Computed values

SrGa2Te4 (No. 66) | HSE06 with spin-orbit coupling where it matters, at 300 K | m*_DOS,h (HSE06) 0.65 mₑ
Tl2HgSnSe4 (I-42m) | HSE06 with spin-orbit coupling where it matters, at 300 K | m*_DOS,h (HSE06) 0.54 mₑ
NbRuSb half-Heusler | HSE06 with spin-orbit coupling where it matters, at 300 K | m*_DOS,h (HSE06) 2.03 mₑ
CdAl4Sb4S (No. 82) | HSE06 with spin-orbit coupling where it matters, at 300 K | m*_DOS,h (HSE06) 0.69 mₑ
Pt4SeS3 (No. 115) | HSE06 with spin-orbit coupling where it matters, at 300 K | m*_DOS,h (HSE06) 0.90 mₑ
In7AlAs8 (F-43m) | HSE06 with spin-orbit coupling where it matters, at 300 K | m*_DOS,h (HSE06) 0.75 mₑ
RhSbSe (No. 198) | HSE06 with spin-orbit coupling where it matters, at 300 K | m*_DOS,h (HSE06) 1.15 mₑ
Ba2ZnAs2 (Ibam) | HSE06 with spin-orbit coupling where it matters, at 300 K | m*_DOS,h (HSE06) 1.55 mₑ